compound & space group & theory & remark & ΔE$_{f}$ [eV atom⁻¹] & experiment \\
\hline
Li$_{2}$PbCrO$_{4}$ & I-42m, #121 & HSE & - & -1.75 & - \\
BaAg$_{2}$TiSSe$_{3}$ & Cm, #8 & LDA & doubtful: it includes the strain energy of another functional's geometry & -0.93 & - \\
PdNi$_{3}$B$_{2}$ & Fmm2, #42 & BEEF-vdW & - & -0.15 & - \\
AgFeI$_{4}$ & C2, #5 & r²SCAN & doubtful: it includes the strain energy of another functional's geometry & -0.50 & - \\
alpha-quartz SiO2 & P3121 & GGA-PBEsol & - & -2.88 & formation enthalpy -910.86 kJ/mol (low quartz, 298.15 K, fluorine combustion calorimetry) \\
Lu5SbBi4 & I4/m & MACE-MPA-0 (machine-learned potential) & - & -0.79 & - \\
TiW$_{3}$Co$_{8}$ & P3m1, #156 & GGA-PBEsol & - & -0.11 & - \\
HfIrNi & Cmcm & r²SCAN+rVV10 & - & -0.69 & - \\
ordered Zn$_{0.75}$Cd$_{0.25}$Se & Cm, #8 & vdW-DF & doubtful: it includes the strain energy of another functional's geometry & -0.71 & - \\
CaPd$_{5}$AlGa & Cmcm, #63 & OFR2 & doubtful: it includes the strain energy of another functional's geometry & -0.70 & - \\
Ce$_{2}$PdPt$_{5}$Al$_{4}$ & Cmmm, #65 & r²SCAN & doubtful & -1.09 & - \\
ordered SnS$_{1.25}$Te$_{0.75}$ & P3m1, #156 & r²SCAN+D3(BJ) & - & -0.34 & - \\
TaCoNi$_{2}$ & Pmmn, #59 & SevenNet-l3i5 (machine-learned potential) & - & -0.35 & - \\
Mo2In2C & P63/mmc & PET-OMat-S (machine-learned potential) & - & -0.03 & - \\
Pt$_{3}$Rh$_{2}$CuAl$_{6}$ & Cmmm, #65 & r²SCAN & - & -0.95 & - \\
Nb$_{3}$Cr & C2/m, #12 & r²SCAN-L & - & 0.09 & - \\